According to r2SCAN meta-GGA, Cl substituting for Sc at the Σ11 (113)[1-10] symmetric tilt grain boundary in L12 Al3Sc (0.9 solute atoms per nm²) (remark: not checked against measurements) has a segregation energy at the most favorable site relative to the corresponding bulk Al3Sc site, negative if segregating of -1.71 eV.